Simulation summary

| compound | symmetry | case | functional | remark | ∫(ρ↑ − ρ↓) dV over the atom's Voronoi cell [electrons] |
|---|---|---|---|---|---|
| zincblende Si$_{0.5}$Ge$_{0.5}$ | - | Mn substitutional on Si, an ordered alloy, charge -1, spin 2, about Cs symmetry, nucleus: Si with 4 Ge at 2.39 to 2.41 Å, 3.94 Å from the atom with the most spin, mean of 2 alike | PBEsol on HSE06 geometries | may be spin-contaminated | -0.001 |
| low quartz (SiO$_{2}$) | - | interstitial Na atom neighboring a Zr substitutional on Si, charge 0, spin 1/2, about C1 symmetry, nucleus: Si with 4 O at 1.58 to 1.63 Å, 3.32 Å from the atom with the most spin | PBEsol on HSE06 geometries | this charge is never the stable one | 0.002 |
| zincblende GaP | - | Cu substitutional on Ga, charge -1, spin 1/2, about C1 symmetry, nucleus: P with 1 Cu at 2.29 Å and 3 Ga at 2.33 to 2.36 Å, 2.29 Å from the atom with the most spin | DD-PBE0 on HSE06 geometries | - | 0.102 |
| 4H-SiC | P63mc | Mo on Si's site, 4H polytype, charge -1, spin 3/2, on the quasi-cubic site of Si, about Cs symmetry, nucleus: Si with 4 C at 1.85 to 1.91 Å, 3.06 Å from the atom with the most spin, mean of 3 alike | DD-PBE0 on HSE06 geometries | - | 0.020 |
| zincblende GaAs | F$\bar{4}$3m | Cr substitutional on Ga, charge 0, spin 3/2, about C3v symmetry, nucleus: Ga with 4 As at 2.45 to 2.47 Å, 3.99 Å from the atom with the most spin, mean of 6 alike | r²SCAN on HSE06 geometries | - | 0.004 |
| diamond-cubic Ge | Fd-3m | S on Ge's site next to a vacancy of Ge, at the measured lattice, charge +1, spin 1/2, about Cs symmetry, nucleus: Ge with 3 Ge at 2.46 to 2.48 Å, with the most spin | DD-PBE0 on HSE06 geometries | probably depends on the cell's size; sensitive to the k-mesh | 0.252 |
| monoclinic HfO2 | P21/c | F on O's site next to Sc on Hf's site, charge +1, spin 1/2, on the O site with 3 Hf at a mean 2.08 Å, about C1 symmetry, nucleus: Sc with 6 O at 2.09 to 2.21 Å and 1 F at 2.19 Å, part of the defect, 2.16 Å from the atom with the most spin | r²SCAN on HSE06 geometries | - | -0.007 |
| rutile SnO$_{2}$ | - | Zn substitutional on Sn neighboring a Nb substitutional on Sn, charge 0, spin 1/2, about Cs symmetry, nucleus: Nb with 6 O at 1.84 to 2.10 Å, part of the defect, 4.91 Å from the atom with the most spin | r²SCAN on HSE06 geometries | - | 0.000 |